Computed values

Task: estimate the DFT (r2SCAN) result for SnGe4 (space group R3m) (+1.6% uniaxial strain along [0001]) (remark: without LO-TO splitting).
Answer: maximum zone-center phonon frequency (no LO-TO splitting) 275 cm-1